First-principles data

Compound & Space group & System & Method & Remark & Result & experiment \\
\hline
Sr4Rh3P & Pmm2 & - & r2SCAN+rVV10 & - & energy of formation -0.52 eV per atom & - \\
AuSb$_3$O$_6$ & P2/m, monoclinic & pressurized to 10 GPa & DFT-PBEsol & - & lattice constant a 3.749 Å; lattice constant b 5.465 Å; lattice constant c 6.605 Å; density 8.274 g/cm³; mean distance to the nearest neighbour 2.074 Å; shortest distance from O to its first shell of neighbours 1.980 Å & - \\
PtCuF$_4$ & Immm, orthorhombic & - & DFT-HSE06 & doubtful: the k-mesh, or the interpolation on it, may be too coarse & largest spin moment on one atom 0.717 μB & - \\
Bi$_2$GeO$_5$ & Cmc2$_1$, orthorhombic & (001)-plane biaxial strain: +3% & DFT (LDA) & - & calculated smallest direct gap 2.449 eV & Bi2GeO5 (orthorhombic, Cmc21): optical gap 3.35 eV (powder, nanostructure, from absorption edge near 370 nm, nanosheet microflowers, UV-vis diffuse reflectance) \\
SrSbAsO$_6$ & P312, trigonal & - & WC & - & mean electron mass 0.42 electron masses & - \\
Na$_2$CdBr$_4$ & Cmmm, orthorhombic & -2.25% uniaxial strain parallel to [001] & DFT-HSE06 & - & lattice constant a 8.618 Å; lattice constant b 12.01 Å; lattice constant c 4.035 Å; density 3.803 g/cm³; mean distance to the nearest neighbour 2.847 Å; shortest distance from Cd to its first shell of neighbours 2.800 Å & - \\
CdZn4S2Se3 & Imm2 & -2% biaxial strain in the (100) plane & DFT-HSE06 & - & longest distance from Se to its first shell of neighbours 2.606 Å; strain normal to the (100) plane 1.651 % & - \\
HfPt$_2$Se$_4$Te$_2$ & Cm, monoclinic & (001)-plane biaxial strain: -1% & SCAN+rVV10 & doubtful: the gap is so narrow that the bands may be crossed or inverted & calculated smallest direct gap 0.347 eV & - \\